gadolinium-doped wurtzite Ga0.75Sc0.25N (16.7% of cation sites), σ = 0, single SQS configuration, Ga28Sc12Gd8N48
functional: HSE06
remark: not checked against measurements
electromechanical coupling kt²: 13.6 %

wurtzite GaN with La on 4.17% of the cation sites, stress-free, one quasi-random Ga46La2N48 cell
functional: PBEsol
remark: not checked against measurements
electromechanical coupling kt²: 1.8 %